{"compound": "SrAc2S2H4", "space_group": "No. 139", "method": "PBEsol+D3(BJ)+SOC", "B0 [GPa]": 70}